Computed values

compound; system; method; remark; result
MeOH adsorbed on a free monolayer of WSe2; molecular adsorption, coverage 0.66 nm⁻²; r2SCAN+rVV10; -; "E_def(surface) 0.00 eV; molecular deformation energy on adsorption 0.00 eV; interaction energy of adsorbate and substrate frozen in their adsorbed geometries -0.23 eV; nonlocal correlation contribution to the adsorption energy (dispersion) -0.14 eV; ΔZPVE upon adsorption 0.02 eV; maximum harmonic frequency of the adsorbate 3808 cm⁻¹"
gas-phase reaction Mg(vinyl)2 → MgH(vinyl) + C2H2; -; PBE0-D3(BJ); not checked against measurements; "298 K reaction enthalpy 179.4 kJ/mol; ΔS of reaction at T = 298 K and p = 1 bar 124 J/(mol K)"
isolated neutral Al–Ru atom pair; most stable electronic state found, plus sign indicates excess positive charge on the Ru side; scalar-relativistic r2SCAN; -; "dipole moment with the atoms 1.1 Å apart 2.26 D; dipole moment with the atoms 1.2 Å apart 1.79 D; dipole moment with the atoms 1.3 Å apart 1.13 D; dipole moment with the atoms 1.4 Å apart 1.15 D; dipole moment with the atoms 1.5 Å apart 0.65 D; dipole moment with the atoms 1.6 Å apart 0.49 D"
alpha-PbO2-type polymorph of TiO2 with 1 aluminum and 1 antimony co-substituted for titanium in every 16 formula units; energetically preferred among sampled configurations, mechanically free; r2SCAN+rVV10; "this method missed its lab check; these methods wrongly put other TiO2 phases below rutile; the α-PbO2-type cell's phonons weren't tested"; E − E_rutile -8.5 meV per formula unit